Simulation summary

Formula & Symmetry & Functional & Result \\
\hline
C$_{18}$F$_{16}$ & P$\bar{1}$ & r²SCAN + SOC & magnitude of the valence-band spin splitting 0.00 meV; valence-band spin-splitting coefficient α 0.00 eV Å; energy separation of the spin-split conduction bands 0.00 meV; spin-splitting strength α in the conduction band 0.00 eV Å \\
Tl$_{2}$Mn$_{2}$SbSe$_{6}$ & C2/m & r²SCAN+rVV10 & distance between the nearest manganese and selenium atoms 2.58 Å; distance between the nearest antimony and selenium atoms 2.78 Å; distance between the nearest thallium and selenium atoms 3.15 Å \\
Au$_{2}$SbF$_{8}$ & C2/m & r²SCAN+rVV10 & electron occupation of the 2p subshell per fluorine atom 5.6; fluorine 2p band centre (filled states only, Fermi level at zero) -4.41 eV \\
Ca5MnO6 & C2/m & r²SCAN+U & elastic stiffness constant C$_{44}$ 76.5 GPa; elastic stiffness constant C$_{55}$ 78.1 GPa; elastic stiffness constant C$_{66}$ 76.9 GPa; elastic stiffness constant C$_{15}$ 0.5 GPa; elastic stiffness constant C$_{25}$ -1.7 GPa; elastic stiffness constant C$_{35}$ -0.1 GPa \\
La$_{2}$Ag$_{3}$Al & Fmmm & DFT-r2SCAN & electron occupation of the 5d subshell per lanthanum atom 2.3; lanthanum 5d band centre (filled states only, Fermi level at zero) -1.99 eV; electron occupation of the 4f subshell per lanthanum atom 0.2; lanthanum 4f band centre (filled states only, Fermi level at zero) -1.55 eV; electron occupation of the 4d subshell per silver atom 9.7; silver 4d band centre (filled states only, Fermi level at zero) -5.08 eV \\
Ti$_{2}$VNi$_{9}$ & P4/mmm & DFT-r2SCAN & lightness (L*) 85; CIE 1976 a* coordinate 1; CIELAB b* -2; chroma in the CIE L*a*b* colour space 2 \\
SmTl$_{3}$ & Pm$\bar{3}$m & DFT-r2SCAN & Sm-site V$_{zz}$ 0.00 ×10²¹ V/m²; Tl-site V$_{zz}$ 29.1 ×10²¹ V/m²; η of the EFG at Tl 0.00 \\
Ba$_{2}$Zn$_{2}$Ga & C2/m & DFT-r2SCAN & total magnetic moment per atom 0.1 μB/atom \\
Cs2CoF6 & Fm-3m & DFT-HSE06 & calculated electronic band gap 3.8 eV \\
Nb2InC & R-3m & DFT-r2SCAN & unscreened free-electron (Drude) plasma energy 4.49 eV; minimum Drude plasma frequency over polarization directions 4.43 eV; lowest-energy plasmon 17.17 eV; solar absorptivity of the opaque material 45 %; visible light transmission (VLT) through a 10 nm film 26 %; spectral extent of optical hyperbolicity 0.00 eV \\
FrFe(SeO$_{4}$)$_{2}$ & R$\bar{3}$ & r²SCAN+U & m$_{h}$* (ab plane) 16 m₀; c-axis hole mass m$_{h}$,c 9.1 m₀ \\
CoP$_{2}$O$_{7}$ & P$\bar{1}$ & r²SCAN+U & elastic stiffness constant C$_{44}$ 29.2 GPa; elastic stiffness constant C$_{55}$ 25.3 GPa; elastic stiffness constant C$_{66}$ 29.7 GPa; elastic stiffness constant C$_{14}$ -1.3 GPa; elastic stiffness constant C$_{15}$ -6.2 GPa; elastic stiffness constant C$_{16}$ 18.6 GPa \\
Ba8Sr2Zn & Immm & DFT-r2SCAN & mean Bader atomic volume of barium 54.8 Å^3; mean Bader atomic volume of strontium 75.7 Å^3; mean Bader atomic volume of zinc 61.0 Å^3 \\
Y$_{2}$Fe$_{3}$Ir$_{2}$B$_{4}$ & Fmmm & DFT-r2SCAN & distance between the nearest iron and boron atoms 2.00 Å; distance between the nearest iridium and boron atoms 2.21 Å; distance between the nearest yttrium and boron atoms 2.78 Å \\
Sr$_{2}$Ir$_{3}$ZnGa$_{4}$ & P$\bar{4}$m2 & DFT-r2SCAN & N(E$_{F}$) with SOC 0.47 per eV per atom \\
CsCuIn$_{2}$Br$_{8}$ & R$\bar{3}$ & r²SCAN+rVV10 & formation energy -1.0 eV/atom \\
TiGeO$_{4}$ & Cmmm & r²SCAN shifted to the HSE06 gap & long-wavelength limit of the optical refractive index n$_{∞}$ 2.20; clamped-ion dielectric permittivity ε(∞) 4.84; optical constant n at 589 nm 2.27; long-wavelength refractive-index anisotropy 0.158; Δn(589 nm) 0.169; V$_{d}$ 22 \\
Ta$_{5}$Rh$_{4}$Ir & P4/mmm & DFT-r2SCAN & real relative permittivity (n² − k²) at 633 nm 9.0; absorptive part ε$_{2}$ of the complex permittivity for 633 nm light 23 \\
Ca$_{4}$PdAu$_{2}$ & R$\bar{3}$m & DFT-r2SCAN & formation energy -0.7 eV/atom \\
CsCu$_{2}$F$_{4}$ & C2/c & r²SCAN+U & average volume per atom 17 Å³ per atom \\
SrMnInCl5 & C2/c & r²SCAN+U+rVV10 & distance between the nearest manganese and chlorine atoms 2.38 Å; distance between the nearest strontium and chlorine atoms 2.80 Å; distance between the nearest indium and chlorine atoms 2.88 Å \\
Nb$_{4}$CoRu$_{5}$ & C2/m & DFT-r2SCAN & G 93.6 GPa; tensile modulus 249 GPa; ν 0.33; ρ 10.2 g/cc; modulus of hydrostatic compression 242 GPa; universal elastic anisotropy (A$_{U}$) 0.25 \\
HfPt6Sb & P4/mmm & DFT-r2SCAN & distance between the nearest hafnium and platinum atoms 2.81 Å; nearest-neighbour spacing d(Pt–Pt) 2.81 Å; distance between the nearest platinum and antimony atoms 2.84 Å \\
SrMn$_{2}$F$_{6}$ & C2/m & r²SCAN+U & energy above the ground-state hull 39 meV per atom; ρ 3.63 g/cc \\
YBiTe & P4/nmm & r²SCAN+rVV10 & λ$_{dip}$ (reflectance) 610 nm; reflectance at the dip 32 % \\
Cs(O$_{2}$)$_{4}$ & C2/m & DFT-HSE06 & magnitude of the largest O magnetic moment within atomic spheres 0.52 μB \\
NaOsCl$_{5}$ & C2/c & r²SCAN+rVV10 & average volume per atom 24 Å³ per atom \\
NH4Ho(SO4)2·H2O & P21/c & r²SCAN shifted to the HSE06 gap & long-wavelength limit of the optical refractive index n$_{∞}$ 1.60; clamped-ion dielectric permittivity ε(∞) 2.57; optical constant n at 589 nm 1.61; long-wavelength refractive-index anisotropy 0.024; Δn(589 nm) 0.025; V$_{d}$ 79 \\
La$_{2}$Y$_{9}$Sc & P4/mmm & DFT-r2SCAN & formation energy 0.1 eV/atom \\
Ni$_{6}$SnS$_{2}$ & I4mm & DFT-r2SCAN & plasma frequency 2.43 eV; rms band velocity at the Fermi level 2.31 ×10⁵ m/s; ρ$_{0}$ × λ 20.8 ×10⁻¹⁶ Ω m²; lowest plasma frequency ω$_{p}$ 1.31 eV; maximum plasma energy ħω_p 2.83 eV; resistivity × MFP along the best axis 15.5 ×10⁻¹⁶ Ω m² \\
TaFeCoPt & Pmmm & DFT-r2SCAN & mean Bader atomic volume of tantalum 12.6 Å^3; mean Bader atomic volume of iron 11.0 Å^3; mean Bader atomic volume of cobalt 11.7 Å^3; mean Bader atomic volume of platinum 18.5 Å^3 \\
Y$_{4}$RuAg$_{3}$ & P4/mmm & DFT-r2SCAN & G 31.5 GPa; tensile modulus 83.5 GPa; ν 0.33; ρ 7.14 g/cc; modulus of hydrostatic compression 80.4 GPa; universal elastic anisotropy (A$_{U}$) 0.13 \\